At the optPBE-vdW level, K2CdSiTe4 (Fmm2, #42) shows a computed direct band gap of 0.902 eV.
At the r2SCAN+rVV10 level, CrRu2Rh6 (C2/m, #12) shows a ΔHf of 0.01 eV atom⁻¹.
At the HSE06 hybrid DFT level, BaNa2HfSe4 (I-42m) shows a ΔHf of -1.58 eV atom⁻¹.
According to HLE16, NiAs-type baria (-1% biaxial strain in the (10-10) plane) has a computed direct band gap of 3.848 eV. Experiment gives unstrained BaO (NaCl type, Fm-3m) a smallest direct gap of 3.98 eV (single crystal, 2 K, direct gap at X point).
According to PET-OMAD-S (machine-learned potential), Mo2Ru5 (R-3m, #166) (remark: without LO-TO splitting) has a top zone-centre optical mode of 229 cm⁻¹.
At the HSE06 hybrid DFT level, SnGeSi6 (P1) (remark: doubtful: it includes the strain energy of another functional's geometry) shows an energy relative to the ordered I-4 structure of -1.721 meV atom⁻¹.
According to DFT (PBEsol), Hf2Pd3Si4 (P-3m1) (on the lattice of Hf2Ni3Si4) has a N(E) within ~0.2 eV of EF of 0.337 states/eV per atom.
At the r2SCAN meta-GGA level, Co4PtRh3 (R3m, #160) (at 2.5 GPa) shows a volume change of -1.154 %.